Calculated properties

r2SCAN+D4 with independent particles and HSE06's gap run on NbNBr2 [Imm2] finished: spread of the onset of absorption between polarisations = 0.62 eV
r2SCAN+rVV10 with independent particles and HSE06's gap run on InSn2Cl5 [P21/c], gap: HSE06, wavelength: 589, thickness: 500 finished: spread of the onset of absorption between polarisations = 0.23 eV, absorption coefficient at 589 nm = 0.00 per μm, limiting solar efficiency of a film 500 nm thick = 1.4 %, electronic permittivity by independent particles = 5.00, Abbe number = 13.4
r2SCAN with independent particles and G0W0's gap run on wurtzite ZnO, gap: G0W0, wavelength: 589, thickness: 500 finished: spread of the onset of absorption between polarisations = 0.09 eV, absorption coefficient at 589 nm = 0.00 per μm, limiting solar efficiency of a film 500 nm thick = 5.9 %, electronic permittivity by independent particles = 3.66, Abbe number = 12.0 [measured: electronic permittivity 3.75 (wurtzite)]
r2SCAN+rVV10 with independent particles and HSE06's gap run on triclinic CaTeF6 [P1, #1], gap: HSE06, wavelength: 589, thickness: 500 finished: spread of the onset of absorption between polarisations = 0.12 eV, absorption coefficient at 589 nm = 0.00 per μm, limiting solar efficiency of a film 500 nm thick = 0.0 %, electronic permittivity by independent particles = 2.54, Abbe number = 48.8
r2SCAN with independent particles and G0W0's gap run on tetragonal NaAgS [P4/nmm, #129], gap: G0W0, wavelength: 589, thickness: 500 finished: spread of the onset of absorption between polarisations = 0.62 eV, absorption coefficient at 589 nm = 4.70 per μm, limiting solar efficiency of a film 500 nm thick = 30.5 %, electronic permittivity by independent particles = 5.61
an independent-particle absorption spectrum (r2SCAN, shifted to HSE06's gap) run on CaThV2O8 [I-4m2] finished: spread of the onset of absorption between polarisations = 0.21 eV, absorption coefficient at 589 nm = 0.00 per μm, birefringence at 589 nm = 0.182, theoretical height of the onset of absorption above the band gap = 0.21 eV
r2SCAN+D4 with independent particles and HSE06's gap run on monoclinic Si2OCl2 [C2/m, #12] finished: spread of the onset of absorption between polarisations = 3.26 eV
r2SCAN with independent particles and HSE06's gap run on SnP2Se6 [R3] finished: spread of the onset of absorption between polarisations = 0.22 eV
r2SCAN with independent particles and HSE06's gap run on Zn3Al4Zr3N10 [R3m], gap: HSE06, wavelength: 589, thickness: 500 finished: spread of the onset of absorption between polarisations = 0.01 eV, absorption coefficient at 589 nm = 0.00 per μm, limiting solar efficiency of a film 500 nm thick = 0.9 %, electronic permittivity by independent particles = 5.99
r2SCAN with independent particles and HSE06's gap run on monoclinic SbTeI [C2/m, #12] finished: spread of the onset of absorption between polarisations = 0.23 eV
r2SCAN+rVV10 with independent particles and HSE06's gap run on orthorhombic K2AuAs [Cmcm, #63], gap: HSE06, wavelength: 589, thickness: 500 finished: spread of the onset of absorption between polarisations = 0.52 eV, absorption coefficient at 589 nm = 1.46 per μm, limiting solar efficiency of a film 500 nm thick = 19.7 %, electronic permittivity by independent particles = 7.17
r2SCAN+rVV10 with independent particles and HSE06's gap run on KLiBe2F6 [I4], gap: HSE06, wavelength: 589, thickness: 500 finished: spread of the onset of absorption between polarisations = 0.19 eV, absorption coefficient at 589 nm = 0.00 per μm, electronic permittivity by independent particles = 1.70, Abbe number = 131.0
r2SCAN+rVV10 with independent particles and HSE06's gap run on AgWO3(OH)·H2O [P21], gap: HSE06, wavelength: 589, thickness: 500 finished: spread of the onset of absorption between polarisations = 0.31 eV, absorption coefficient at 589 nm = 0.00 per μm, limiting solar efficiency of a film 500 nm thick = 1.2 %, electronic permittivity by independent particles = 4.27, Abbe number = 18.9
r2SCAN+rVV10 with independent particles and r2SCAN+rVV10's gap run on rhombohedral CsK2Cu3As2 [R-3m, #166], gap: own, wavelength: 589, thickness: 500 finished: spread of the onset of absorption between polarisations = 0.32 eV, absorption coefficient at 589 nm = 21.30 per μm, limiting solar efficiency of a film 500 nm thick = 30.9 %, electronic permittivity by independent particles = 8.14
r2SCAN+rVV10 with independent particles and HSE06's gap run on tetragonal LiInSi2As4 [I-4, #82], gap: HSE06, wavelength: 589, thickness: 500 finished: spread of the onset of absorption between polarisations = 0.02 eV, absorption coefficient at 589 nm = 3.88 per μm, limiting solar efficiency of a film 500 nm thick = 25.3 %, electronic permittivity by independent particles = 10.09